First-principles data

* MoAsTe₂ [P3̄m1, #164]: r²SCAN+rVV10 calculated VBM–CBM gap 0.74 eV
* AuSn₂P₃ [Cc, #9]: HSE06 hybrid DFT calculated VBM–CBM gap 0.00 eV